HfPbSe₃Te (P3m1), (0001) plane strained biaxially by +1.6% / r2SCAN+D3(BJ) / strain perpendicular to the (0001) plane -1.314 %